aluminum nitride (AlN), calcium-calcium pair (Ca_Al–Ca_Al), charge 0, spin 1, about C1 symmetry, nucleus: N with 3 Al at 1.90 to 1.95 Å and 1 Ca at 2.19 Å, 3.4 Å from the atom with the most spin by DFT-HSE06 → ¹⁴N isotropic hyperfine coupling constant 12.1 MHz, nitrogen-14 anisotropic hyperfine parameter (A∥ − a)/2 17.7 MHz, ¹⁴N quadrupole coupling constant e²qQ/h 4.92 MHz, nuclear quadrupole coupling asymmetry η 0.03, atomic spin population (Voronoi partitioning) 0.739 electrons, s-orbital spin population in the atom's PAW sphere 0.018 electrons
gallium nitride (GaN), hydrogen-tin pair (H_i–Sn_Ga), charge +1, spin 1/2, about Cs symmetry, nucleus: N with 3 Ga at 1.95 to 1.96 Å and 1 Sn at 2.07 Å, 2.07 Å from the atom with the most spin, mean of 2 alike by r2SCAN on HSE06 geometries (remark: this charge is never the stable one; in a test radical the isotropic part was over 25% off the all-electron value) → ¹⁴N isotropic hyperfine coupling constant 29.2 MHz, nitrogen-14 anisotropic hyperfine parameter (A∥ − a)/2 5.10 MHz